Simulation summary

RhNiTi2 (P4/mmm)
functional: DFT (PBEsol)
density: 7.777 g/cm³
mean distance to the nearest neighbour: 2.595 Å
lattice constant a: 2.950 Å
lattice constant c: 6.314 Å
mean distance from the Ti site to its 14 nearest neighbours: 2.789 Å

hexagonal diamond Si (P63/mmc)
functional: WC
energy relative to the diamond structure: 9.61 meV/atom